Within transition-state theory on optB88-vdW//r2SCAN+rVV10, the reaction HfCl4 → HfCl3* + Cl* at a full inhibitor layer of 1,2-ethanedithiol (bound by ethanedithiol → C2H5S2* + ½ H2; 6.1 per nm²), less one molecule per cell, on clean Cu(111) surface (A = 1.48 nm², P = 10 Pa) (remark: not checked against measurements; a surface atom is drawn up, over an unknown barrier; an unconfirmed saddle; the reference layer relaxed to a lower form; with estimated vibrations) is found to have a log10[k(250 °C)/s⁻¹] for the adsorbed precursor state reacting of -4.7.

Within transition-state theory on optB88-vdW//r2SCAN+rVV10, the reaction O-[C8H11O2Si]* + MoO2Cl2 → O-MoOCl2(O[C8H11O2Si])* at a full inhibitor layer of trimethoxy(phenyl)silane (bound by SiPh(OMe)3 + H* → SiC8H11O2* + CH4O; 1.8 per nm²) on a-Al2O3 with an OH site density of 7.2 sites/nm² (A = 1.11 nm², P = 10 Pa) (remark: not checked against measurements; a higher saddle may lie on the way; an unconfirmed saddle; one patch of a glass that a learned potential made; the slab has a lower form; with estimated vibrations) is found to have a log10[k(400 °C)/s⁻¹] for the adsorbed precursor state reacting of 10.9.